crystal & case & functional & remark & result \\
\hline
Si in fcc Al at the Σ = 11 symmetric tilt boundary, GB plane (332), rotation axis [1-10] & substitutional at the most open Al site, one solute per 1.12 nm² & DFT (r2SCAN) & this method missed its lab check & segregation energy relative to a substitutional site in bulk Al (negative = favorable segregation) 0.00 eV \\
zirconium at the coincidence-lattice interface of aluminum (111) with the titanium-terminated (111) face of TiN & Γ = 1/0.90 atoms/nm², 13:12 interface supercell, twisted by 16.1°, TiN lattice strained -1.7% and -1.7% & RPBE & not checked against measurements; an idealized interface, with no sites tried inside the TiN; may depend on the cell's size & solute binding energy at the most stable site relative to a substitutional site in bulk Al, negative if bound -0.34 eV \\